Simulation summary

substitutionally Hf-doped MgZnO2 (Pmc21), Hf_Mg on 3.12% of the Mg sites, 6.6×10²⁰ cm⁻³, ordered alloy, neutral dopants in a periodic supercell, undoped r2SCAN lattice parameters, without SOC
functional: LAK on r2SCAN geometries
remark: not checked against measurements
ΔE on doping of the lowest split VBM level: -0.050 eV
Bloch spectral weight of the lowest level of the split VBM: 28 %
shift caused by doping in the second lowest of the levels split from the top of the valence band: 0.032 eV
Bloch spectral weight of the second level of the split VBM in order of increasing energy: 55 %

F_O-doped MgZnO2 (Pmc21) at 6.25% site fraction, 2.6×10²¹ F/cm³, ordered alloy, periodic array of neutral dopants, site beside 2 Mg and 2 Zn, at the undoped r2SCAN lattice, site symmetry m, no spin-orbit coupling
functional: TASK on r2SCAN geometries
remark: not checked against measurements; another form is close in energy, and other methods may prefer it
ΔE on doping of the lowest split VBM level: -0.493 eV
Bloch spectral weight of the lowest level of the split VBM: 8 %
shift caused by doping in the second lowest of the levels split from the top of the valence band: -0.071 eV
Bloch spectral weight of the second level of the split VBM in order of increasing energy: 77 %